Calculated properties

When Rb2GeS3 in C2/m (+1% biaxial strain in the (100) plane) is calculated with PBE, the energy relative to the unstrained cell is 0.166 meV/atom and the mean in-plane stress, positive in tension is 0.286 GPa.
When CsLiH₄SO₅ in Cm ((001) in-plane biaxial strain of +3%) is calculated with PET-OMat-S+D3(BJ) (machine-learned potential), the energy relative to the unstrained cell is 3.127 meV/atom and the mean in-plane stress, positive in tension is 1.294 GPa.
When CaMg9Co2 in P6/mmm (-1.6% uniaxial strain along [1-100]) is calculated with CHGNet 0.3.0 (machine-learned potential), the energy relative to the unstrained cell is 0.550 meV/atom and the uniaxial stress, positive in tension is -0.472 GPa.
When In₄PAs₃ in P4̄3m ([111] axis strained by +1.6%, remaining dimensions unchanged) is calculated with PBEsol, the energy relative to the unstrained cell is 2.169 meV/atom and the uniaxial stress, positive in tension is 1.630 GPa.
We ran PBEsol on TaNbCr₄ in F4̄3m ((001) in-plane biaxial strain of +2%, no out-of-plane cell relaxation) (remark: doubtful) and found that its energy relative to the unstrained cell is 17.18 meV/atom.
We ran PBE on tetragonal TiRh ((001) in-plane biaxial strain of +2.4%) (remark: doubtful) and found that its energy relative to the unstrained cell is 6.887 meV/atom.
When Cd4SnSiO8 in I-4 (+1.5% uniaxial strain along [001], other dimensions held) is calculated with PBE, the energy relative to the unstrained cell is 0.954 meV/atom and the uniaxial stress, positive in tension is 1.353 GPa.
When wurtzite InN in P6₃mc ((0001) in-plane biaxial strain of -1.5%) is calculated with PET-OMat-S+D3(BJ) (machine-learned potential), the energy relative to the unstrained cell is 5.399 meV/atom and the mean in-plane stress, positive in tension is -3.739 GPa.
When Al₄Se₃S in P3m1 ((0001) in-plane biaxial strain of +3%, no out-of-plane cell relaxation) is calculated with PBE+D3(BJ), the energy relative to the unstrained cell is 15.18 meV/atom and the mean in-plane stress, positive in tension is 3.281 GPa.
We ran PBEsol on Co₃NiSi₄ in R3 ((112̄0) in-plane biaxial strain of -2%) (remark: doubtful) and found that its energy relative to the unstrained cell is 12.07 meV/atom.
When hcp Mg ((112̄0) in-plane biaxial strain of -2.4%) is calculated with vdW-DF-cx (remark: doubtful), the energy relative to the unstrained cell is 7.478 meV/atom.
When tetragonal HfO₂ ((001) in-plane biaxial strain of +2%, no out-of-plane cell relaxation) is calculated with CHGNet 0.3.0 (machine-learned potential), the energy relative to the unstrained cell is 16.39 meV/atom and the mean in-plane stress, positive in tension is 10.65 GPa.